{"compound": "clean Si(111)-(2×2) with adatoms", "system": "neutral P atom on Si's site, 1.54 nm² surface cell", "method": "rev-vdW-DF2//r2SCAN+rVV10", "remark": "r2SCAN+rVV10 missed its lab check", "segregation energy from the sixth atomic layer to an adatom's place (negative if favourable) [eV]": -0.22, "segregation energy from the sixth atomic layer to the top atomic layer (a site that bears an adatom) (negative if favourable) [eV]": -0.36, "segregation energy from the sixth atomic layer to the top atomic layer (a threefold site) (negative if favourable) [eV]": -1.11, "E_seg (layer 6 → layer 2), negative if favorable [eV]": -0.41, "segregation energy from the sixth atomic layer to the third atomic layer, negative if favourable [eV]": -0.32}
{"compound": "clean Ge(111)-2×2 with adatoms", "system": "neutral As atom on Ge's site, 1.66 nm² cell", "method": "RPBE//r2SCAN+rVV10", "remark": "r2SCAN+rVV10 missed its lab check", "segregation energy from the sixth atomic layer to an adatom's place (negative if favourable) [eV]": -0.34, "segregation energy from the sixth atomic layer to the top atomic layer (a threefold site) (negative if favourable) [eV]": -0.87, "E_seg (layer 6 → layer 2), negative if favorable [eV]": -0.55, "segregation energy from the sixth atomic layer to the third atomic layer, negative if favourable [eV]": -0.21}
{"compound": "clean Ge(111)-(2×2) with adatoms", "system": "neutral Si atom on Ge's site, 1.66 nm² surface cell", "method": "rev-vdW-DF2//r2SCAN+rVV10", "remark": "r2SCAN+rVV10 missed its lab check", "segregation energy from the sixth atomic layer to an adatom's place (negative if favourable) [eV]": 0.44, "segregation energy from the sixth atomic layer to the top atomic layer (a site that bears an adatom) (negative if favourable) [eV]": 0.18, "segregation energy from the sixth atomic layer to the top atomic layer (a threefold site) (negative if favourable) [eV]": 0.38, "E_seg (layer 6 → layer 2), negative if favorable [eV]": 0.01, "segregation energy from the sixth atomic layer to the third atomic layer, negative if favourable [eV]": 0.00}
{"compound": "clean Si(111)-(2×2) with adatoms", "system": "neutral Ga atom on Si's site, 1.54 nm² surface cell", "method": "RPBE//r2SCAN+rVV10", "remark": "r2SCAN+rVV10 missed its lab check; the reference has a trapped carrier, so it depends on that one's depth", "segregation energy from the sixth atomic layer to an adatom's place (negative if favourable) [eV]": -1.13, "segregation energy from the sixth atomic layer to the top atomic layer (a site that bears an adatom) (negative if favourable) [eV]": -0.67, "segregation energy from the sixth atomic layer to the top atomic layer (a threefold site) (negative if favourable) [eV]": -0.68, "E_seg (layer 6 → layer 2), negative if favorable [eV]": -0.38, "segregation energy from the sixth atomic layer to the third atomic layer, negative if favourable [eV]": -0.29}
{"compound": "H-terminated GaN(0001)-(2×2) with N adatoms", "system": "neutral As atom on N's site, 1.05 nm² surface cell", "method": "r2SCAN+rVV10", "remark": "this method missed its lab check", "segregation energy from the sixth atomic layer to an adatom's place (negative if favourable) [eV]": -3.13, "E_seg (layer 6 → layer 2), negative if favorable [eV]": -3.85, "segregation energy to the 4th atomic layer from the 6th (negative = energetically favored) [eV]": -0.32}
{"compound": "GaN(000-1)-(2×2)-Ga_ad, clean surface", "system": "neutral Mg atom on Ga's site, 1.05 nm² surface cell", "method": "HSE06-D3(BJ)//r2SCAN+rVV10", "remark": "r2SCAN+rVV10 missed its lab check; its electronic state is in doubt; may include the trapping of the dopant's carrier; the polar slab has an unscreened field", "segregation energy from the sixth atomic layer to an adatom's place (negative if favourable) [eV]": -2.83, "E_seg (layer 6 → layer 2), negative if favorable [eV]": -2.01, "segregation energy to the 4th atomic layer from the 6th (negative = energetically favored) [eV]": -0.66}
{"compound": "clean Si(111)-(2×2) with adatoms", "system": "neutral Sb atom on Si's site, 1.54 nm² surface cell", "method": "rev-vdW-DF2//r2SCAN+rVV10", "remark": "r2SCAN+rVV10 missed its lab check", "segregation energy from the sixth atomic layer to an adatom's place (negative if favourable) [eV]": -1.60, "segregation energy from the sixth atomic layer to the top atomic layer (a site that bears an adatom) (negative if favourable) [eV]": -1.04, "segregation energy from the sixth atomic layer to the top atomic layer (a threefold site) (negative if favourable) [eV]": -1.54, "E_seg (layer 6 → layer 2), negative if favorable [eV]": -0.66, "segregation energy from the sixth atomic layer to the third atomic layer, negative if favourable [eV]": -0.36}